Calculated properties

With r²SCAN+D3(BJ), we obtain for monoclinic Mo3WReS9Te in Cm a mean Mo–neighbor distance (4 nearest neighbors) of 2.406 Å and a mean W–neighbor distance (4 nearest neighbors) of 2.397 Å.